Calculated properties

one Ga adatom on unsupported graphene with a four-atom hole (a C and its three first neighbours) whose 6 dangling bonds are each passivated by one H, relaxed adsorbed position, 74 atoms per periodic cell of the sheet by r2SCAN+rVV10 -> work function Φ from the vacuum level on the atom's side 4.24 eV
copper (110) surface, bare before adsorption, with 2.8 × 10¹⁴ N atoms/cm² adsorbed, cell area 0.72 nm² by RPBE//r2SCAN+rVV10 (remark: r2SCAN+rVV10 missed its lab check on level shifts) -> work function 4.37 eV, ΔΦ relative to the unmodified surface 0.07 eV
Pt grown pseudomorphically on the clean TaC(100) surface, film thickness of 2 monolayers by r2SCAN+rVV10 -> work function 5.70 eV, shortest distance between the first layer and substrate C atoms 1.99 Å, net Bader charge per atom of the first layer -0.24 e, absolute Hirshfeld spin moment per atom of the top layer 0.00 Bohr magnetons, d-band center (ε_d) of the topmost layer relative to E_F -1.67 eV
adlayer of MoCp on Mo(111), A = 1.55 nm² by rev-vdW-DF2 (remark: at best metastable in rev-vdW-DF2; a forced packing, past saturation) -> Φ(θ = 5.8 nm⁻²) 3.48 eV, q_Bader per adsorbate (average, 5.8 nm⁻²) -0.17 e
nickel (111) surface, bare before adsorption, with 4.8 × 10¹⁴ H atoms/cm² adsorbed, cell area 0.62 nm² by rev-vdW-DF2//r2SCAN+rVV10 (remark: its electronic state is in doubt; r2SCAN+rVV10 missed its lab check on level shifts) -> work function 5.37 eV, ΔΦ relative to the unmodified surface 0.03 eV
tungsten monocarbide (P-6m2), free-standing [10-10] NW (diameter 0.97 nm), wire stoichiometry W18C18, 36 atoms in the 1D unit cell by RPBE on rescaled r2SCAN geometries (remark: this method missed its lab check on elements' work functions) -> work function 4.23 eV
one Ni atom on freestanding single-layer graphene hosting a DV(555-777) defect, relaxed adsorbed position, 70 atoms per periodic cell of the sheet by r2SCAN+rVV10 -> work function Φ from the vacuum level on the atom's side 4.30 eV
Hf grown pseudomorphically on the clean TiN(100) surface, 1-ML overlayer by r2SCAN+rVV10 -> work function 4.18 eV, shortest distance between the first layer and substrate N atoms 2.14 Å, net Bader charge per atom of the first layer 0.32 e, absolute Hirshfeld spin moment per atom of the top layer 0.69 Bohr magnetons, d-band center (ε_d) of the topmost layer relative to E_F 1.65 eV
Ir (Fm-3m), free-standing 0.67 nm thick (111) film, 3 atomic layers, with 7.8 O atoms/nm² adsorbed in an ordered layer on the top face by DFT-r2SCAN (remark: this method missed its lab check on elements' work functions; magnetic here, unlike the bulk, perhaps spuriously) -> average work function of the top and bottom surfaces 5.89 eV
titanium(III) nitride (Fm-3m), free-standing [111] NW (diameter 0.94 nm), wire stoichiometry Ti27N27, 54 atoms in the 1D unit cell by DFT-r2SCAN (remark: this method missed its lab check on elements' work functions; magnetic here, unlike the bulk, perhaps spuriously) -> work function 3.43 eV
RuSi (Pm-3m), free-standing 0.21 nm thick (110) film, 1 atomic layer by DFT-r2SCAN (remark: this method missed its lab check on elements' work functions; magnetic here, unlike the bulk, perhaps spuriously) -> work function 4.66 eV
tungsten silicide (I4/mmm), freestanding 0.45 nm thick membrane with (110) surface orientation, made, 2-layer slab by PBEsol on rescaled r2SCAN geometries (remark: this method missed its lab check on elements' work functions) -> work function 4.45 eV